DFT results

Q: What does HSE give for a F–Mg defect pair (F_i–Mg_Si) in 4H-SiC [P6_3mc, hexagonal] (4H polytype, charge 0, spin 1/2, on the quasi-cubic site of Si, about Cs symmetry, nucleus: F with 1 C at 1.44 Å and 1 Mg at 1.79 Å, part of the defect, 2.38 Å from the atom with the most spin) (remark: in a test radical the isotropic part was over 25% off the all-electron value)?
A: The ¹⁹F hyperfine A-tensor eigenvalue with the smallest absolute value is 169 MHz, the middle-magnitude ¹⁹F HFC tensor principal component is 173 MHz, the ¹⁹F hyperfine A-tensor eigenvalue with the largest absolute value is 257 MHz and the core-polarisation correction to a_iso(¹⁹F) is -15.1 MHz.